Calculated properties

r2SCAN meta-GGA run on CdHg2Zn2Se5 in Imm2 finished: frequency of the lowest Γ-point optical mode (negative values denote imaginary frequencies) = 10.33 cm-1, orientation-averaged phonon thermal conductivity at 300 K = 0.889 W/(m K), isotopically pure lattice thermal conductivity κ_pure at 300 K, averaged over x, y and z = 0.902 W/(m K)
EAM (force field) run on MoSi2-type PdTi₂ in I4/mmm, #139, -2.25% [100] uniaxial strain, lateral dimensions fixed finished: frequency of the lowest Γ-point optical mode (negative values denote imaginary frequencies) = 188.0 cm-1
PET-OMAD-S (machine-learned potential) run on MgZnGa in F-43m finished: frequency of the lowest Γ-point optical mode (negative values denote imaginary frequencies) = 148.3 cm-1
DFT (PBEsol) run on Mo₆B₃C in Amm2, #38, -1% equibiaxial strain in (001) finished: frequency of the lowest Γ-point optical mode (negative values denote imaginary frequencies) = 137.2 cm-1